Formula; Case; Theory; Remark; Result
elementary step WO2* → WO* + O* on Si-terminated WSi2(112) (tetragonal phase) at an initial O* coverage of 12.1 nm⁻²; 1.24 nm² cell; harmonic transition-state theory on rev-vdW-DF2; "this method missed its lab check on clean surfaces' barriers; the surface itself rearranges; the layer rearranges into a higher form than its reference, and a lower one may exist; may include a further rebuilding of the surface; no saddle, and the path may rise further"; log10 of the reverse reaction rate per site in s⁻¹ at unit coverages and 300 °C 6.2
*Si2H6 + *I → *SiH3SiH2 + *HI over Si-terminated TiSi(210) (cell axes b < c < a); -; harmonic transition-state theory on RPBE//rev-vdW-DF2; only an estimate, as no saddle converged; log10 of the reverse reaction rate per site in s⁻¹ at unit coverages and 300 °C 8.2
H2* + F* → HF* + H* on RhAl(110) (Al/Rh termination, precovered with 9.9 F per nm²); 1.01 nm² cell; harmonic transition-state theory on rev-vdW-DF2; "this method missed its lab check on clean surfaces' barriers; the surface itself rearranges; the layer rearranges into a lower form than its reference; the layer has a lower arrangement that the search missed; the barrier may be too high, as the path starts above the reactants' lowest state; the search may have missed a lower arrangement of the layer; may include a further rebuilding of the surface; only an estimate, as no saddle converged"; log10 of the reverse reaction rate per site in s⁻¹ at unit coverages and 300 °C 6.1
the reaction Ti(cyclo[CCHCHCHCH])* → Ti* + cyclo[CCHCHCHCH]* on Al-terminated γ-TiAl(110) precovered with 15.3 Al per nm²; 1.37 nm² cell; harmonic transition-state theory on r2SCAN+rVV10//rev-vdW-DF2; "the same calculation in rev-vdW-DF2 missed its lab check on clean surfaces' barriers; the energy of spin polarization is rev-vdW-DF2's; the barrier may be far too high, as the path may not begin at the reactant's lowest pose; only an estimate, as no saddle converged; the slab's lower magnetic state isn't used"; log10 of the reverse reaction rate per site in s⁻¹ at unit coverages and 300 °C 11.0
the reaction Al(C2H5)2* + CuI* → Al(C2H5)2I* + Cu* on Al/Cu-terminated θ-CuAl2(101); -; harmonic transition-state theory on RPBE//rev-vdW-DF2; a bond is so stretched that an adsorbate may be little more than its pieces; log10 of the reverse reaction rate per site in s⁻¹ at unit coverages and 300 °C 8.8
SiH2I2* → SiHI2* + H* on the Ni-terminated (100) surface of δ-Ni2Si (b < a < c setting) with 2.9 CH2CHCH2/nm² preadsorbed; 1.05 nm² cell; harmonic transition-state theory on optB88-vdW//rev-vdW-DF2; "the same calculation in rev-vdW-DF2 missed its lab check on clean surfaces' barriers; the layer rearranges into a higher form than its reference, and a lower one may exist"; "log10 of the reverse reaction rate per site in s⁻¹ at unit coverages and 300 °C 10.7; log10(sr) at 300 °C, with sr the reactive sticking coefficient without blocking by the layer 0.0"
reaction Ir(CH2CHCHCH2)(Cp)* + O* → Ir(cyclo[CCHCHCHCH])(CH2CHCHCH2)* + OH* on Ir(211); -; harmonic transition-state theory on RPBE//rev-vdW-DF2; "an adsorbate's ring lies on the surface, and has nearly left its metal; the barrier may be far too high, as the path may not begin at the reactant's lowest pose"; log10 of the reverse reaction rate per site in s⁻¹ at unit coverages and 300 °C -11.4
reaction Mo(CH2CHCH2)Cp(CO)2* + O* → Mo(CH2CHCH2)Cp(CO)* + CO2* on Mo(111); -; harmonic transition-state theory on RPBE//rev-vdW-DF2; "an adsorbate's ring lies on the surface, and has nearly left its metal; the barrier may be far too high, as the path may not begin at the reactant's lowest pose; only an estimate, as no saddle converged"; log10 of the reverse reaction rate per site in s⁻¹ at unit coverages and 300 °C -0.5
CH3C(O)CHC(CH2)O(ads) → CH3C(O)CHCCH2(ads) + O(ads) on Si-terminated IrSi(011), axes b < a < c, at an Si precoverage of 15.3 nm⁻²; 1.57 nm² cell; harmonic transition-state theory on r2SCAN+rVV10//rev-vdW-DF2; "the same calculation in rev-vdW-DF2 missed its lab check on clean surfaces' barriers; the surface itself rearranges; the barrier may be too high, as the path starts above the reactants' lowest state; the layer is metastable"; log10 of the reverse reaction rate per site in s⁻¹ at unit coverages and 300 °C -6.2
the reaction SiBrCl3* → SiBrCl2* + Cl* on Si/Ti-terminated C54-TiSi2(131) (axes a < b < c); -; harmonic transition-state theory on RPBE//rev-vdW-DF2; -; "log10 of the reverse reaction rate per site in s⁻¹ at unit coverages and 300 °C -8.1; log10 of the reactive sticking coefficient at 300 °C -5.3"
Mo(NH2)(HI)I2_ads → Mo(NH2)I2_ads + HI_ads on Mo2N(001) (β phase, Mo/N surface termination); -; harmonic transition-state theory on RPBE//rev-vdW-DF2; the program warned about an electronic state; log10 of the reverse reaction rate per site in s⁻¹ at unit coverages and 300 °C 8.6
TaBr dissociation (TaBr* → Ta* + Br*) on Al3Ta(110), Al terminated, at an Al precoverage of 6.5 per nm²; 1.4 nm² cell; harmonic transition-state theory on RPBE//rev-vdW-DF2; "an adsorbed state may be short-lived; the barrier may be too high, as the path starts above the reactants' lowest state; the surface itself rearranges"; log10 of the reverse reaction rate per site in s⁻¹ at unit coverages and 300 °C 10.6